Calculated properties

Q: What does r²SCAN give for a Pd substitutional on Si in 4H-silicon carbide in P6$_{3}$mc, hexagonal (in its lowest form at each charge) (remark: not checked against measurements)?
A: The lowest principal value of the elastic dipole (positive if it expands the crystal) (charge -1, Fermi level at the valence band top) is 8.9 eV, the middle principal value of the elastic dipole (positive if it expands the crystal) (charge -1, Fermi level at the valence band top) is 8.9 eV and the highest principal value of the elastic dipole (positive if it expands the crystal) (charge -1, Fermi level at the valence band top) is 13.8 eV.

Task: estimate the harmonic transition-state theory on rev-vdW-DF2 result for Ir(CH$_{2}$CHCH$_{2}$)(ads) → Ir(CH$_{2}$CHCH)(ads) + H(ads) on Si-terminated IrSi(011) (axes b < a < c) (remark: this method missed its lab check on barriers; the barrier may be too low, as DFT didn't follow the whole path).
Answer: log10 of the forward rate constant in s⁻¹ (200 °C) -1.7, log10 of the forward rate constant in s⁻¹ (300 °C) 0.8, log10 of the forward rate constant in s⁻¹ (400 °C) 2.5 and log10 of the backward rate constant in s⁻¹ (300 °C, per site at unit coverages) 5.3

Q: What does HSE give for interstitial H near the interface of amorphous SiO2 on amorphous InGaZnO4 (model 2) (0.9 Å into the amorphous SiO2 from interface 2, bonded to 1 O at charge +1, bonded to 1 Zn at charge -1) (remark: one site in one model)?
A: The net spin moment (charge state -1) is 0.00 μB, the length of the H atom's shortest bond, to Zn (charge state -1) is 1.553 Å and the intrinsic atomic orbital (IAO) charge of the H atom (charge state -1) is -0.52 e.

Task: estimate the HSE result for B82-AlZr$_{2}$ in P6$_{3}$/mmc, hexagonal (r2SCAN structure).
Answer: product ρλ of resistivity and mean free path (constant mean free path, along a) 16.1 ×10⁻¹⁶ Ω m², product ρλ of resistivity and mean free path (constant mean free path, along c) 9.79 ×10⁻¹⁶ Ω m² and product ρλ of resistivity and mean free path (constant mean free path, from the conductivity's mean over directions) 13.3 ×10⁻¹⁶ Ω m²

Task: estimate the r²SCAN on r²SCAN+rVV10 geometries result for a C atom (bonded to 3 H and Si; one of 3 alike) of intact adsorbed SiMe3F on bare Si(100) in the p(2×2) buckled-dimer reconstruction (coverage 0.85 per nm²) (remark: at best metastable, as a reacted form is lower).
Answer: Bader charge of C (ground state) -0.85 e, Bader charge of C (with the core hole, counting its charge) -1.45 e, adsorbate's gain of Bader electrons with the core hole (which overstates the charge transfer) 0.12 and range of the initial-state C 1s shifts over the like atoms (highest less lowest) 0.18 eV

Task: estimate the ωB97X-D3(BJ) result for gaseous MgEt(OH)⁻ (doublet, anion of: ethyl(hydroxo)magnesium).
Answer: Mg-C distance (center to ligand) 2.150 Å, Mg-O distance 1.876 Å and C-Mg-O angle 124 degrees

Task: estimate the transition-state theory on r²SCAN+rVV10 result for the reaction RuO4 → RuO3* + O* at a full inhibitor layer of HCOOH (bound by HCOOH → CHO2* + ½ H2; 7.6 per nm²) on bare Ru(0001) (1.57 nm² cell, gas at 10 Pa) (remark: not checked against measurements; from a constrained structure, not a true saddle; other bonds change too; the product can fall back, so it assumes a further step that takes 1 s; the top may be a constrained point on the way into the layer; with estimated vibrations).
Answer: log10 of the net rate per site in s⁻¹, ignoring competing reactions (150 °C) -3.6, log10 of the net rate per site in s⁻¹, ignoring competing reactions (250 °C) -2.9 and log10 of the net rate per site in s⁻¹, ignoring competing reactions (350 °C) -3.1

Q: What does rev-vdW-DF2//r²SCAN+rVV10 give for the reaction [CH2O]* + Mo(cht)(CO)3 → [CH2O]Mo(cht)(CO)2* + CO (Mo(cht)(CO)3 = tricarbonyl(cycloheptatriene)molybdenum) at a full inhibitor layer of trimethoxy(propyl)silane (bound by Si(nPr)(OMe)3 → SiC5H13O2* + CH2O* + ½ H2; 2.0 per nm²) on bare W(110) surface (1.48 nm² cell) (remark: not checked against measurements; from a constrained structure, not a true saddle; the constraint may raise the top)?
A: The transition-state energy (relative to the separated reactants) is 1.74 eV and the activation barrier (from the adsorbed state) is 2.52 eV.

Task: estimate the HSE result for Sn on Ga's site in zinc-blende GaSb in F-43m (with the pure elements as reservoirs) (remark: an unsure finite-size correction; not checked against measurements).
Answer: formation energy with Fermi level in mid gap 0.89 eV, most stable charge with Fermi level in mid gap 1 e and formation energy with Fermi level at valence band top (charge +1) 0.45 eV

Q: What does r²SCAN give for diffusion of the interstitial O along the coincidence interface of Al3Sc(111) with O-terminated α-quartz SiO2(0001) (matched at 3:4 surface cells, rotated by 30°, SiO2 strained by 1.7% and 1.7%) (remark: this method missed its lab check; an idealized interface; a lower structure may exist)?
A: The migration barrier (along [10-1]) is 1.75 eV, the migration barrier (along [-12-1]) is 1.75 eV, the migration barrier in the easiest direction minus the bulk's is 1.16 eV and the migration barrier in the easiest direction minus the bulk's, plus the segregation energy is -1.16 eV.

Task: estimate the transition-state theory on r²SCAN+rVV10 (no better than guessing on published processes) result for the initial uptake of isopropoxodimethylaluminium after the inhibitor bis(dimethylamino)dimethylsilane (100 Pa; a layer with a one-molecule gap in each cell wherever it stays) on clean Ru(0001) surface versus an a-Al$_{2}$O$_{3}$ surface with 7.2 OH groups per nm² (precursor at 10 Pa) (remark: this method missed its lab check on sticking probabilities; first steps on ideal surfaces, not a film's selectivity; one patch of a glass that a learned potential made; the slab has a lower form; this approach missed its lab check on selectivity; uptake on Ru(0001) may be too high).
Answer: log10 of the uptake rate on Ru(0001) over that on Al2O3 (150 °C) 0.0

Q: What does binary-encounter-Bethe (BEB) theory on Hartree-Fock orbitals with an ωB97M-V threshold give for gaseous Pt(MeCp)Me (name: methyl(methylcyclopentadienyl)platinum) (remark: not checked against measurements; Hartree-Fock's electronic state may differ from DFT's; a ground state's spin is unsure)?
A: The total electron-impact ionization cross section at 8 eV is 0.118 Å², the total electron-impact ionization cross section at 10 eV is 0.847 Å², the total electron-impact ionization cross section at 12 eV is 1.93 Å², the total electron-impact ionization cross section at 15 eV is 4.22 Å², the total electron-impact ionization cross section at 20 eV is 9.03 Å² and the total electron-impact ionization cross section at 30 eV is 16.0 Å².

Q: What does r²SCAN give for Ca_Ir at the ISF on the (111) plane in iridium (Ir) in Fm$\bar{3}$m, cubic?
A: The Bader charge of Ca (on the site nearest the fault plane) is 1.20 e, the distance from Ca to its nearest atom (on the site nearest the fault plane) is 2.768 Å, the Bader charge of Ca (far from the fault) is 1.20 e, the distance from Ca to its nearest atom (far from the fault) is 2.763 Å and the relaxation volume (far from the fault) is 5.8 Å³.

Q: What does r²SCAN give for an In atom (bonded to 6 O at 2.14 to 2.24 Å) in amorphous ternary oxide containing indium and gallium in a mole ratio of 3 to 1 (defect-free, quenched sample 4) (remark: such values missed their lab check, which had only other elements; a learned potential made the glass)?
A: The quadrupole coupling C_Q of ¹¹⁵In is -102 MHz and the field-gradient asymmetry η is 0.85.

Q: What does r²SCAN-D4//ωB97X-D3(BJ) give for the gas-phase dissociation RuOI → RuI + O (remark: not checked against measurements; a ground state's spin is unsure)?
A: The bond dissociation energy at 0 K is 5.21 eV.

Q: What does r²SCAN molecular dynamics give for a primary knock-on oxygen atom in disilicon dinitride oxide (Si$_{2}$N$_{2}$O) (sinoite structure, axes c < b < a, bonded to 2 Si, 200-atom cell at 0 K, kicked about 3° off [0-10], 100° from pointing at a bonded neighbour) (remark: this method missed its lab check in oxides)?
A: The threshold displacement energy (for any lasting damage) is 12.5 eV and the threshold displacement energy (for a Frenkel pair, not necessarily of the struck atom) is 12.5 eV.